DFT results

Within r2SCAN+rVV10, As2TeSe2 in P21/c is found to have an atomic volume of 28 Å^3/atom.
Within DFT (r2SCAN), Ta5W in C2/m is found to have a G-modulus of 73 GPa and an E-modulus of 198 GPa.
Within DFT (r2SCAN), Y3Zn4Si4 in Immm is found to have an atomic volume of 18 Å^3/atom.
zinc-blende GaAs in F-43m was studied in hybrid DFT (HSE06), where its calculated minimum direct band gap equals 1.34 eV. Experiment gives it a band gap of 1.42 eV (sphalerite, 298 K).